DFT results

Au4In4Bi3Sb [Cm]; DFT (PBEsol); DOS near E_F (about ±0.4 eV): 0.420 states/eV per atom
ZrTiCSe [P6_3mc]; r2SCAN meta-GGA; DOS near E_F (about ±0.4 eV): 0.282 states/eV per atom
Sc6N5 [C2/m], neutral N vacancy (site 3 of 3), 33-atom cell; optB86b-vdW; DOS near E_F (about ±0.4 eV): 0.298 states/eV per atom
VMn2Al5 [I4/mmm], Fe_Mn, 1-in-8 replacement; DFT (PBEsol); DOS near E_F (about ±0.4 eV): 0.545 states/eV per atom; spin polarization near the Fermi level: -32.80 %; total spin moment per cell: 15.35 μB; maximum local spin moment: 2.136 μB
BaGa4 [I4/mmm], La_Ba, 1-in-5 replacement; r2SCAN meta-GGA; DOS near E_F (about ±0.4 eV): 0.242 states/eV per atom
Ta3Nb5C4 [P3m1]; r2SCAN+rVV10+SOC; DOS near E_F (about ±0.4 eV): 0.318 states/eV per atom
HfNi15Mn16 [Fm-3m]; DFT (PBEsol); DOS near E_F (about ±0.4 eV): 0.819 states/eV per atom; spin polarization near the Fermi level: -38.29 %; maximum local spin moment: 3.389 μB
Au4Al3 [I4/mmm]; r2SCAN+SOC; DOS near E_F (about ±0.4 eV): 0.176 states/eV per atom
Ta4Pt4Si3Ge [Pm]; optPBE-vdW; DOS near E_F (about ±0.4 eV): 0.500 states/eV per atom
Mg2Ir5B2Ge [P4/mbm], Sb_Ge, 1-in-4 replacement; r2SCAN meta-GGA; DOS near E_F (about ±0.4 eV): 0.165 states/eV per atom
Sc5Ga2Te [Fmmm], neutral Te vacancy, 32-atom cell; HSE06 hybrid DFT; DOS near E_F (about ±0.4 eV): 0.750 states/eV per atom
LaYMn4Si4 [P4/mmm], neutral Mn_Si (4-fold site), calculated in a cell of 30 atoms; r2SCAN+rVV10; DOS near E_F (about ±0.4 eV): 0.629 states/eV per atom; spin polarization near the Fermi level: -27.97 %; total spin moment per cell: 32.17 μB; maximum local spin moment: 3.259 μB
La2AgSi2 [P4/mbm], neutral B_i, calculated in a cell of 30 atoms; BEEF-vdW; DOS near E_F (about ±0.4 eV): 0.551 states/eV per atom
In5Ga2As2Sb5 [R3m]; r2SCAN+D3(BJ)-ATM; DOS near E_F (about ±0.4 eV): 0.052 states/eV per atom
Sr3Hg2Sn2 [Immm]; r2SCAN meta-GGA; DOS near E_F (about ±0.4 eV): 0.437 states/eV per atom
NbAu2 [P6/mmm], Ga_Nb, 1-in-9 replacement; HSE06 hybrid DFT; DOS near E_F (about ±0.4 eV): 0.380 states/eV per atom
Ca2Pd4CuAs3 [P-4m2], neutral Ca_Pd (site 2 of 3), calculated in a cell of 30 atoms; BEEF-vdW; DOS near E_F (about ±0.4 eV): 0.408 states/eV per atom
Nb6Mo5Rh [C2/m], neutral V_Nb (next to 6 Mo and 2 Rh), calculated in a cell of 24 atoms; r2SCAN meta-GGA; DOS near E_F (about ±0.4 eV): 0.758 states/eV per atom
Ir7Cu [Fm-3m], neutral Ir_Cu, calculated in a cell of 32 atoms; vdW-DF3-opt2; DOS near E_F (about ±0.4 eV): 1.036 states/eV per atom
NbTe5 [Cmcm], Sb substituting for Nb, 1 in 6; r2SCAN+D3(BJ); DOS near E_F (about ±0.4 eV): 0.384 states/eV per atom
Y3AsTe2 [P-3m1], La substituting for Y (next to 3 As and 3 Te), 1 in 12; HSE06 hybrid DFT; DOS near E_F (about ±0.4 eV): 0.420 states/eV per atom
1T-PdTe2; r2SCAN meta-GGA; DOS near E_F (about ±0.4 eV): 0.470 states/eV per atom
TiNb2Mo3 [Cmm2]; WC; DOS near E_F (about ±0.4 eV): 0.967 states/eV per atom
modified-fluorite RuO2, C_O, 1-in-16 replacement; WC; DOS near E_F (about ±0.4 eV): 0.554 states/eV per atom
A15 Nb3Au, Ge_Au, 1-in-8 replacement; HSE12s; DOS near E_F (about ±0.4 eV): 0.929 states/eV per atom
Ta3CN2 [P-6m2]; r2SCAN meta-GGA; DOS near E_F (about ±0.4 eV): 0.363 states/eV per atom
Nb5Si3 [P63/mcm], Bi substituting for Si, 1 in 12; DFT-LDA; DOS near E_F (about ±0.4 eV): 0.625 states/eV per atom
Ti2Pt3Zn2 [R-3m], Ga_Zn, 1-in-8 replacement; r2SCAN meta-GGA; DOS near E_F (about ±0.4 eV): 0.530 states/eV per atom
Sr2Mg6Zn3 [P31m], neutral V_Mg (8-fold site), calculated in a cell of 33 atoms; HSE06 hybrid DFT; DOS near E_F (about ±0.4 eV): 0.525 states/eV per atom
Hf2Al [I4/mcm]; mBEEF; DOS near E_F (about ±0.4 eV): 1.003 states/eV per atom
YPo [Fm-3m], Bi_Po, with 6.25% bismuth; vdW-DF2; DOS near E_F (about ±0.4 eV): 0.705 states/eV per atom
La5Pd2Al [Fmmm], Sn_Al, 1-in-4 replacement; DFT (PBEsol); DOS near E_F (about ±0.4 eV): 1.202 states/eV per atom